Computed values

[HSE06] RbLa3O5 (R3m, rhombohedral): calculated smallest direct gap = 4.66 eV
[r2SCAN] Ti6Nb2N (P-3m1, trigonal): formation energy = -0.41 eV/atom